Computed values

r2SCAN meta-GGA run on Cu substituting for Si at the coincidence interface of tetragonal MoSi2(110) with bcc Ta(110), substituting on the most compressed Si site, one solute atom per 1.06 nm², matched at 3:7 surface cells, rotated by 24.7°, Ta strained by 1.4% and -3.1% (remark: not checked against measurements; an idealized interface, with no sites tried inside the Ta) finished: solute segregation energy, referenced to a substitutional site in bulk MoSi2 (negative values favour segregation) = 0.30 eV